Calculated properties

SiCl<sub>2</sub>I<sub>2</sub>/NbSi<sub>2</sub>(10-12) (Si-terminated) by rev-vdW-DF2 → shortest bond from adsorbate I to surface Nb 3.04 Å, Cl-Si bond length within the adsorbate 2.05 Å, longest Si-I bond length within the adsorbate 2.52 Å